Calculated properties

crystal	space group	case	theory	remark	result
Ag₄Al₇	C2/m	-	EAM (force field)	without LO-TO splitting	ω_max(Γ) 281 cm-1
MnAu₅Cu	P4/mmm	neutral copper vacancy, simulation box of 28 atoms	vdW-DF-cx	-	DOS within ~0.4 eV of EF 0.326 states/eV per atom; electron spin polarization in an energy window around EF -18.47 %; net spin magnetic moment per cell 18.66 μ_B; largest local magnetic moment (spin contribution) 4.208 μ_B